{"formula": "ordered Ta0.5Nb1.5In5", "sg": "Amm2, #38", "xc": "r²SCAN", "modulus of rigidity (G) [GPa]": 62, "E-modulus [GPa]": 155}
{"formula": "Pd12AuSb3", "sg": "P4/mmm, #123", "xc": "r²SCAN", "modulus of rigidity (G) [GPa]": 53, "E-modulus [GPa]": 143}
{"formula": "In2VO4(AsO4)", "sg": "Pmc21, #26", "xc": "r²SCAN", "modulus of rigidity (G) [GPa]": 41, "E-modulus [GPa]": 104}
{"formula": "KLi2Ba2H5Cl2", "sg": "I4/mmm, #139", "xc": "r²SCAN", "modulus of rigidity (G) [GPa]": 20, "E-modulus [GPa]": 49}
{"formula": "CaFe4B4", "sg": "P42/n, #86", "xc": "r²SCAN", "modulus of rigidity (G) [GPa]": 126, "E-modulus [GPa]": 298}
{"formula": "HfNi6Pd4ZnAl8", "sg": "I-4, #82", "xc": "r²SCAN", "modulus of rigidity (G) [GPa]": 56, "E-modulus [GPa]": 152}
{"formula": "kyawthuite (bismuth antimonate)", "sg": "C2/c, #15", "xc": "r²SCAN", "modulus of rigidity (G) [GPa]": 64, "E-modulus [GPa]": 159}
{"formula": "orthorhombic BaZn2As2", "xc": "r2SCAN+rVV10", "modulus of rigidity (G) [GPa]": 36, "E-modulus [GPa]": 91}
{"formula": "ScSnF5·H2O", "sg": "Cm, #8", "xc": "r2SCAN+rVV10", "modulus of rigidity (G) [GPa]": 21, "E-modulus [GPa]": 51}
{"formula": "NaCa2Nd5Al4O16", "sg": "Pmm2, #25", "xc": "r²SCAN", "modulus of rigidity (G) [GPa]": 98, "E-modulus [GPa]": 248}
{"formula": "Rb4BaCaH8", "sg": "Pmna", "xc": "r²SCAN", "modulus of rigidity (G) [GPa]": 9, "E-modulus [GPa]": 22}
{"formula": "Sr9Fe5WO21", "sg": "Cm, #8", "xc": "r2SCAN+U", "modulus of rigidity (G) [GPa]": 75, "E-modulus [GPa]": 190}
{"formula": "TiIr2Zn", "sg": "Fm-3m", "xc": "r²SCAN", "modulus of rigidity (G) [GPa]": 119, "E-modulus [GPa]": 308}
{"formula": "CuAu-I ordered In0.5Ga0.5As", "sg": "P-4m2, #115", "xc": "r2SCAN+rVV10", "modulus of rigidity (G) [GPa]": 36, "E-modulus [GPa]": 92}
{"formula": "Rb2Ir2PtGe3", "sg": "Cmcm", "xc": "r²SCAN", "modulus of rigidity (G) [GPa]": 24, "E-modulus [GPa]": 61}
{"formula": "ScGa2As2Te2", "sg": "P-3m1", "xc": "r2SCAN+rVV10", "modulus of rigidity (G) [GPa]": 15, "E-modulus [GPa]": 40}